First-principles data

BEEF-vdW + harmonic transition-state theory on rescaled rev-vdW-DF2 geometries and vibrations run on inward diffusion of N at the Al/Ru-terminated RuAl(110) surface, 1.3 N atoms/nm², from its most stable site on the surface to that up to 2.15 Å deep (remark: not checked against measurements) finished: log10 of the rate constant in s⁻¹ (200 °C) = -4.1, log10 of the rate constant in s⁻¹ (300 °C) = -1.1, log10 of the rate constant in s⁻¹ (400 °C) = 1.0